{"formula": "WNb2SiGe5", "sg": "C2", "xc": "HSE06 hybrid DFT", "E_f [eV per atom]": -0.27}
{"formula": "TiFr2H6", "sg": "P-3m1", "xc": "HSE06 hybrid DFT", "E_f [eV per atom]": -0.08}
{"formula": "Pt2Mo3", "sg": "P63/mmc", "xc": "vdW-DF-C09", "remark": "doubtful: it includes the strain energy of another functional's geometry", "E_f [eV per atom]": 0.62}
{"formula": "Ga2Ag3", "sg": "P-3m1", "xc": "RPA@r2SCAN", "E_f [eV per atom]": 0.09}